## Zn2PbTe4 (space group Fmm2)
PET-OMAD-S (machine-learned potential) results
volume: 30.8 Å³ per atom

## TaV3Mo2Os2 (space group Pn-3m)
r2SCAN results
volume: 14.5 Å³ per atom

## Ga2Al3AsSb4 (space group Cm)
r2SCAN results
volume: 27.9 Å³ per atom

## K3ReH6 (space group Fm-3m)
r2SCAN results
volume: 15.5 Å³ per atom

## W2Ru3Ni (space group P1)
r2SCAN results
volume: 14.0 Å³ per atom

## Hf4VGa3 (space group I4/mcm)
r2SCAN results
volume: 18.0 Å³ per atom

## In4GeS3 (space group I4/mmm)
PBEsol results
volume: 21.6 Å³ per atom

## Sn4PbHgSe6 (space group C2/m)
r2SCAN results
volume: 27.0 Å³ per atom

## CdPbP2 (space group I-42d)
PBEsol results
volume: 26.5 Å³ per atom

## Ti2CoNiGe2 (space group Pmc21)
PET-OMat-S (machine-learned potential) results
volume: 13.9 Å³ per atom

## Hf2NbVN4 (space group Cm)
HSE06 results
volume: 10.8 Å³ per atom

## MgLaSn (space group I4/mmm)
r2SCAN results
volume: 29.0 Å³ per atom

## Ba3Sc2Bi4 (space group C2/m)
r2SCAN results
volume: 39.8 Å³ per atom

## Al5P4Sb (space group Cm)
r2SCAN results
volume: 22.1 Å³ per atom

## Cs2Zn3Cd5P2As4 (space group Fmm2)
N12 results
volume: 24.8 Å³ per atom

## Ce4Te3SeF4 (space group I4mm)
PBEsol results
volume: 21.1 Å³ per atom